Simulation summary

DFT (PBEsol) gives Pt$_{3}$HgO$_{6}$ (Cmmm) an elastic Debye temperature θ$_{D}$ of 349.4 K.